Within rev-vdW-DF2, the reaction Cu(P(CH3)3)(Cp)* + O* → Cu(cyclo[CCHCHCHCH])(P(CH3)3)* + OH* on Cu(111) is found to have a ZPE difference between transition state and initial state of -0.14 eV. Within DFT (r2SCAN), an O atom (bonded to 2 In and 1 Ga; 3.20 Å from the defect) at an O vacancy (charge 0; the missing O was bonded to 3 In and 1 Ga; nearest metals In at 1.6 Å, In at 2.0 Å, Ga at 2.4 Å, In at 2.4 Å and In at 3.7 Å) in amorphous In-Ga oxide (In:Ga = 1:1) (remark: not checked against measurements; a learned potential made the glass; with the core hole its sign may differ) is found to have an initial-state contribution to the O 1s binding energy shift from the average over O atoms in the defect-free film of 0.20 eV and an initial-state O 1s core-level binding energy shift relative to the same atom in the defect-free structure of 0.01 eV. One impact of a neutral 25 eV Ar atom on initially bare Si(100), with buckled dimers (p(2×2)), after adding 16.9 F per nm² (incident along the normal, aimed at a point 0.1 Å from the highest Si atom, on a line that passes 1.43 Å from F 0.7 Å above the top and 1.53 Å from F 0.7 Å above the top, slab at 0 K, depths below the host's highest atom, negative above it) was studied in r2SCAN molecular dynamics (remark: one trajectory, not a mean), where its projectile depth at 81.4 fs equals -2.19 Å and its projectile depth at 111.3 fs equals -2.79 Å. Ru occupying Mo sites at a symmetric tilt boundary in C11b MoSi2 (boundary plane (112), tilt axis [1-10]) (4.89 solute atoms per nm²) was studied in r2SCAN + Landauer transport (remark: this method missed its lab check on pure metals' clean boundaries; the functionals differ widely on the added resistance; may not be converged; sensitive to the cell, as the crystal has few channels), where its segregation-induced change in GB specific resistance equals 15.3 fΩ m², its area-normalized resistance equals 30.2 fΩ m², its mean electron reflectance equals 79.7 % and its area-normalized Landauer conductance equals 0.02643 ×10¹⁵ S/m². Within HISS, the (S_{O}–Li_{i}) defect complex in alpha-quartz SiO2 (net spin 0 μB at charge +1 and 1 μB at charge 0) (remark: one charge is never the lowest (negative U); the pair isn't bound at some charges; this method missed its lab check) is found to have a (+/0) thermodynamic transition level above the valence band edge of 7.65 eV and a (+/0) thermodynamic transition level below the conduction band edge of 1.32 eV. Within DFT (r2SCAN), near-interface V_O, SiO2 on the polar faces of GaN (1.1 Å into the amorphous SiO2 from interface 2, the N face, (000-1), of GaN against SiO2, total charge 0, reaction: Si-Si + a free H atom → Si• + H-Si, or a bridge of H) (remark: one path at one site in one model; not checked against measurements) is found to have a relative energy of the initial state, neutral site plus free H atom as reference of -0.08 eV, an energy of the transition state relative to the neutral site alone and a free H atom of 0.40 eV and a ΔEFS vs. the neutral site and an isolated H atom of -1.27 eV. Within DFT (r2SCAN), vacancy-mediated K diffusion in TiC (No. 225) (on Ti's site, paired with a vacancy of Ti, rich limits set by the pure elements or spontaneous vacancies, ignoring other compounds) (remark: this method missed its lab check; an upper bound; a lower path may be missing; diffusion in real samples may be far faster) is found to have an activation energy of diffusion with equilibrium vacancies, Ti-rich of 5.46 eV and an activation energy of diffusion with equilibrium vacancies, C-rich of 4.66 eV. Within RPBE//rev-vdW-DF2, HCOO adsorbed on the (0001) face of ruthenium already covered with 1.3 cyclopentadienyl ligands per square nanometer (1.59 nm² cell) (remark: the same calculation in rev-vdW-DF2 missed its lab check on clean surfaces) is found to have an E_form (ref. H2O(g), CH4(g), H2(g)) of 1.52 eV.